{"formula": "La3PtGe3", "sg": "#44", "xc": "r2SCAN", "remark": "the magnetic order is undecided", "net magnetic moment [μB per atom]": 0.1}
{"formula": "TaPd23Sb12Te12", "sg": "R3", "xc": "r2SCAN", "net magnetic moment [μB per atom]": 0.0}
{"formula": "Ag24MnSb7O32", "sg": "#5", "xc": "r2SCAN", "remark": "the magnetic order is undecided", "net magnetic moment [μB per atom]": 0.1}
{"formula": "CdFe2O(PO4)2", "sg": "#62", "xc": "r²SCAN+U", "net magnetic moment [μB per atom]": 0.0}
{"formula": "ErAgTe2", "sg": "#113", "xc": "r²SCAN+rVV10", "remark": "4f moments left out", "net magnetic moment [μB per atom]": 0.0}
{"formula": "Sr3CaS4", "sg": "Cmmm", "xc": "HSE06", "net magnetic moment [μB per atom]": 0.0}
{"formula": "anti-PbCl2-type Cs2Se", "xc": "r²SCAN+rVV10", "net magnetic moment [μB per atom]": 0.0}
{"formula": "ThCr2Si2-type SmIr2Si2", "xc": "r2SCAN", "remark": "4f moments left out", "net magnetic moment [μB per atom]": 0.0}
{"formula": "CaZnAl3", "sg": "#107", "xc": "r2SCAN", "net magnetic moment [μB per atom]": 0.0}
{"formula": "Tb2Pt2Pb", "sg": "#127", "xc": "r2SCAN", "remark": "4f moments left out", "net magnetic moment [μB per atom]": 0.0}
{"formula": "Y3GaN2", "sg": "#194", "xc": "r2SCAN", "net magnetic moment [μB per atom]": 0.0}
{"formula": "AuI3", "sg": "P21/c", "xc": "r²SCAN+rVV10", "net magnetic moment [μB per atom]": 0.0}
{"formula": "La2Pt4ZnSi3", "sg": "#115", "xc": "r²SCAN+rVV10", "net magnetic moment [μB per atom]": 0.0}
{"formula": "BaSn2Bi", "sg": "#123", "xc": "r²SCAN+rVV10", "net magnetic moment [μB per atom]": 0.0}
{"formula": "Sr5Au2Bi5", "sg": "#12", "xc": "r²SCAN+rVV10", "net magnetic moment [μB per atom]": 0.0}
{"formula": "Pr15BiI16O80", "sg": "C2", "xc": "r2SCAN", "remark": "4f moments left out", "net magnetic moment [μB per atom]": 0.0}
{"formula": "Be16Si16BiAs31", "sg": "C2", "xc": "r²SCANh", "net magnetic moment [μB per atom]": 0.0}
{"formula": "Nb4NiSi", "sg": "P4/mcc", "xc": "r²SCAN+rVV10", "net magnetic moment [μB per atom]": 0.0}
{"formula": "Rb2MgZnF6", "sg": "#225", "xc": "r2SCAN", "net magnetic moment [μB per atom]": 0.0}
{"formula": "In2Cr3O8", "sg": "#12", "xc": "r2SCAN", "remark": "the magnetic order is undecided", "net magnetic moment [μB per atom]": 0.0}
{"formula": "Ca6MgAg2", "sg": "#71", "xc": "r2SCAN", "net magnetic moment [μB per atom]": 0.0}
{"formula": "Al2Se3", "sg": "#9", "xc": "r2SCAN", "net magnetic moment [μB per atom]": 0.0}
{"formula": "BiCdO3", "sg": "R3", "xc": "r2SCAN", "net magnetic moment [μB per atom]": 0.0}
{"formula": "Co3Al2Si", "sg": "#123", "xc": "r2SCAN", "net magnetic moment [μB per atom]": 0.2}
{"formula": "Ag16Ga15SbTe8S24", "sg": "#1", "xc": "r²SCANh", "net magnetic moment [μB per atom]": 0.0}
{"formula": "V3Ga2N", "sg": "#213", "xc": "r²SCAN+rVV10", "net magnetic moment [μB per atom]": 0.0}
{"formula": "Bi4SiSe7", "sg": "P-3m1", "xc": "vdW-DF-cx", "net magnetic moment [μB per atom]": 0.0}
{"formula": "NaSmCoWO6", "sg": "P21", "xc": "r²SCAN+U", "remark": "4f moments left out", "net magnetic moment [μB per atom]": 0.0}
{"formula": "Sc3ZrO", "sg": "#194", "xc": "r2SCAN", "net magnetic moment [μB per atom]": 0.0}
{"formula": "CaAuIn", "sg": "#62", "xc": "r²SCAN+rVV10", "net magnetic moment [μB per atom]": 0.0}
{"formula": "LuMn2Ge2", "sg": "#139", "xc": "r2SCAN", "net magnetic moment [μB per atom]": 0.0}
{"formula": "In4Se3S", "sg": "#186", "xc": "r²SCAN+rVV10", "net magnetic moment [μB per atom]": 0.0}